DFT results

| crystal | symmetry | case | theory | remark | result |
|---|---|---|---|---|---|
| FeMgF$_{4}$ | C2/c, #15 | $\mathrm{Cl_{F}}$ (next to 1 Fe and 2 Mg), site fraction 1/16 | PBEsol+DMFT | - | maximum PM-phase persistent d-shell moment 3.932 μ_B; highest instantaneous on-site magnetic moment of the d electrons 3.941 μ_B |
| ReMg$_{7}$P$_{4}$N$_{12}$ | P1, #1 | middle pair | HSE06 | - | theoretical width of the largest electronic gap close to E$_{F}$ 2.052 eV; theoretical energy separation between the highest filled and lowest empty states 2.052 eV |
| Rb$_{2}$SbF$_{5}$ | Cmcm, #63 | (001)-oriented surface, 16.9-Å-thick slab | r2SCAN | - | VBM depth below vacuum 6.39 eV |
| MgYAg6 | C2/m | - | r2SCAN | - | lattice parameter a 9.425 Å; unit-cell edge length b 4.211 Å; c-axis lattice parameter 8.455 Å |
| Rh$_{4}$Ti$_{4}$AsP$_{3}$ | P$\bar{4}$3m, #215 | - | PBEsol | doubtful | ε$_{s}$ 25.3 |
| In3PAs2 | Pm | - | r2SCAN | - | θ$_{D}$^el 264.8 K |
| Bi$_{2}$PbPo$_{4}$ | R$\bar{3}$m, #166 | atomically thin sheet, thickness 1 layer | HSE06 | - | EA 4.31 eV |
| Ir$_{5}$Cr | P4/mmm, #123 | (110)-oriented surface, 5.7-Å-thick slab | r2SCAN | - | average nearest-neighbour interatomic distance 2.630 Å; height difference between the highest and lowest nuclei in the film 4.087 Å; smallest interatomic separation 2.598 Å |